1. Al2ZnRh in #139: DFT-r2SCAN bulk modulus 153 GPa
2. Ni2Zr2Hf(110) surface in #127, no spin: DFT-r2SCAN work function 3.77 eV